First-principles data

1. Ca2Y2O5 (Cmce), (001) surface: r²SCAN surface energy 1.30 J/m^2